First-principles data

crystal; space group; case; functional; remark; result
sodium manganese sulfide Na2Mn2S3; C2/c; -; r2SCAN; -; bulk modulus 39 GPa
BaLaMnF7; Pc; -; r2SCAN+U; the magnetic order is undecided; net magnetization 0.5 μB/atom
magnesium gold indium selenide MgAuInSe2; P21/m; -; r2SCAN+rVV10; -; "ρ 7.19 g/cm3; E_hull (compound itself excluded from the hull) 39 meV atom⁻¹; crystal binding energy relative to isolated atoms 3.56 eV atom⁻¹; density of states at the Fermi level 0.09 per eV per atom"
Zn2NiMnHfGe4; Amm2; -; r2SCAN; the magnetic order is undecided; net magnetization 0.2 μB/atom
AlFe4GeO8; P21; -; r2SCAN; -; atomic volume 10 Å^3/atom
La2Mo2Te5; P21/m; -; r2SCAN+rVV10; the magnetic order is undecided; "maximum local magnetic moment 0.33 Bohr magnetons; net magnetization 0.00 T; unsigned degree of spin polarisation at EF 0.00 %; energy change from FM to the most stable non-FM ordering 0.0 meV per magnetic atom"
beryllium molybdenum oxide BeMo2O4; Ima2; -; r2SCAN+U; -; "ρ 6.18 g/cm3; E_hull (compound itself excluded from the hull) 115 meV atom⁻¹"
lanthanum manganese hafnium oxide LaMnHfO5; Pc; -; r2SCAN+U; -; "ρ 7.09 g/cm3; E_hull (compound itself excluded from the hull) 59 meV atom⁻¹"
gallium tin sulfide GaSn3S7; R-3; -; r2SCAN+rVV10; -; "ρ 4.35 g/cm3; E_hull (compound itself excluded from the hull) 69 meV atom⁻¹; crystal binding energy relative to isolated atoms 3.70 eV atom⁻¹"
BiFe4SbO9; Pmc21; -; r2SCAN+U; -; net magnetization 0.0 μB/atom
GaCl2F; Immm; -; r2SCAN+rVV10; -; net magnetization 0.0 μB/atom
AgPtAuO2; P-3m1; -; r2SCAN; -; "ρ 12.18 g/cm3; E_hull (compound itself excluded from the hull) 76 meV atom⁻¹; crystal binding energy relative to isolated atoms 3.87 eV atom⁻¹; density of states at the Fermi level 0.13 per eV per atom"
Zr4V3CrAs4; P21/m; (30-1) surface; r2SCAN; -; surface energy 1.9 J/m²
copper cobalt indium selenide CuCoIn2Se5; P-1; -; r2SCAN+rVV10; -; formation enthalpy -0.5 eV atom⁻¹
T2-Al2MgC2; -; -; r2SCAN; -; bulk modulus 143 GPa
Ga7Ni12GeAs4(1-20) slab; P1; spin polarisation off; r2SCAN; -; surface energy 1.4 J/m²
thulium telluride Tm2Te; P63/mmc; -; PBEsol; "4f moments left out; the magnetic order is undecided"; "maximum local magnetic moment 0.18 Bohr magnetons; net magnetization 0.13 T; unsigned degree of spin polarisation at EF 21 %; energy change from FM to the most stable non-FM ordering 2 meV per magnetic atom"
cesium cobalt bromide Cs2CoBr4; Pnma; (102) facet; r2SCAN+rVV10; -; surface energy 0.2 J/m²
aluminum osmium oxide AlOsO4; C2/m; -; r2SCAN; -; "modulus of rigidity (G) 127 GPa; Young's modulus 322 GPa"
calcium nickel cobalt nitride Ca2NiCoN2; P42/mnm; -; r2SCAN; -; "maximum local magnetic moment 1.20 Bohr magnetons; net magnetization 0.13 T; unsigned degree of spin polarisation at EF 99 %; energy change from FM to the most stable non-FM ordering 18 meV per magnetic atom"
Zr3SrCS5; Cmc21; -; r2SCAN; -; formation enthalpy -1.7 eV atom⁻¹
W-Sn compound W3Sn2; P-3m1; -; PET-MAD, harmonic, on a structure that the potential relaxed and DFT didn't; -; "lowest Γ-point optical phonon frequency from a machine-learned potential (negative if imaginary) 5 cm⁻¹; ω_max(Γ) (MLIP, no LO-TO splitting) 192 cm⁻¹; lowest phonon frequency at cell-doubling wavevectors from a machine-learning potential (negative if imaginary) 2 cm⁻¹; most negative phonon frequency (MLIP, 0 if no imaginary modes) 0 cm⁻¹; maximum phonon frequency (machine-learning potential) 202 cm⁻¹; average vibrational frequency calculated with a machine-learned force field 137 cm⁻¹"
CrVBC; Cmcm; -; r2SCAN; -; calculated electronic band gap 0.0 eV
phosphorus monoxide (PO); P-3m1; -; r2SCAN+rVV10; -; formation enthalpy -0.9 eV atom⁻¹
manganese thallium arsenide MnTlAs; P4/nmm; -; r2SCAN; -; formation enthalpy -0.3 eV atom⁻¹
chromium iron phosphide Cr2FeP3; P21/c; -; r2SCAN; -; "E_hull (compound itself excluded from the hull) 49 meV atom⁻¹; density of states at the Fermi level 0.34 per eV per atom"
K2Cd4MnO16ClH8; P21; -; r2SCAN; -; "ρ 3.66 g/cm3; E_hull (compound itself excluded from the hull) 29 meV atom⁻¹; crystal binding energy relative to isolated atoms 3.47 eV atom⁻¹"
lanthanum palladium antimonide LaPdSb3; Pbcm; -; PBEsol+DMFT at 600 K with a fixed double counting, paramagnetic; -; "calculated paramagnetic-phase band gap from dynamical mean-field theory 0.0 eV; mass enhancement m*/m from DFT+DMFT 1.00; Sommerfeld coefficient γ per formula unit from DMFT 3.4 mJ/(mol K²); largest instantaneous local magnetic moment along one axis from DMFT 0.73 Bohr magnetons; largest long-lived local moment along one axis in paramagnetic DMFT 0.00 Bohr magnetons"
HgSbSe; R-3m; -; r2SCAN+rVV10; -; bulk modulus 32 GPa
Hf-Zr-Nb-Mn compound Hf5ZrNb2Mn11; Pm; double counting: fixed, bands: r2scan, kelvin: 600; r2SCAN+DMFT at 600 K with a fixed double counting, paramagnetic; -; "calculated paramagnetic-phase band gap from dynamical mean-field theory 0.0 eV; largest long-lived local moment along one axis in paramagnetic DMFT 1.11 Bohr magnetons; largest instantaneous local magnetic moment along one axis from DMFT 2.35 Bohr magnetons"
Hf-Pt-Al compound HfPtAl; F-43m; -; r2SCAN; -; atomic volume 20 Å^3/atom
titanium cobalt carbide Ti4CoC2; Cmcm; -; r2SCAN; -; "modulus of rigidity (G) 120 GPa; Young's modulus 297 GPa"